{"formula": "Ti7N8", "sg": "Fmm2", "xc": "DFT-r2SCAN", "K0 [GPa]": 257}
{"formula": "Zr3Fe4Al12", "sg": "P63/mmc", "xc": "DFT-r2SCAN", "remark": "the magnetic order is undecided", "maximum atomic magnetic moment μ_max [μB]": 1.62, "volume magnetization μ0M [T]": 0.02, "magnitude of the spin polarisation of the Fermi-level density of states [%]": 15}
{"formula": "Mg6Ti9N16", "sg": "P2/m", "xc": "DFT-r2SCAN", "ΔHf [eV per atom]": -1.6}
{"formula": "trigonal Ti2TcNiCuGa", "sg": "No. 156", "xc": "DFT-r2SCAN", "average volume per atom [Å³ per atom]": 14}
{"formula": "tetragonal Cu9Mg2GaSn4Te16", "sg": "No. 81", "xc": "DFT-r2SCAN", "mass density [g cm⁻³]": 5.70, "energy relative to competing phases [meV per atom]": 26, "atomisation energy per atom [eV per atom]": 3.12, "Fermi-level density of states [per eV per atom]": 0.10}
{"formula": "orthorhombic TaFeGe", "sg": "No. 62", "xc": "DFT-r2SCAN", "K0 [GPa]": 185}
{"formula": "orthorhombic WCl2F2", "sg": "No. 71", "xc": "r2SCAN+rVV10", "mass density [g cm⁻³]": 5.46, "atomisation energy per atom [eV per atom]": 4.40}
{"formula": "zinc-blende LiBr", "xc": "DFT-HSE06", "theoretical lowest direct bandgap [eV]": 6.23, "experiment": "LiBr (Fm-3m): band gap = 7.9 eV"}
{"formula": "orthorhombic Sc12Co2Ru2IrSn", "sg": "No. 71", "xc": "DFT-r2SCAN", "shear modulus μ [GPa]": 42, "Young's modulus [GPa]": 109}
{"formula": "monoclinic TiSi17N24(1 0 0)", "sg": "No. 6", "xc": "DFT-r2SCAN", "remark": "may be polar", "specific surface energy [J m⁻²]": 2.0}
{"formula": "cubic Lu2MgO4", "sg": "No. 227", "xc": "DFT-r2SCAN", "mass density [g cm⁻³]": 7.70, "energy relative to competing phases [meV per atom]": 135, "atomisation energy per atom [eV per atom]": 6.58}
{"formula": "triclinic KS6", "sg": "No. 1", "xc": "r2SCAN+rVV10", "average volume per atom [Å³ per atom]": 27}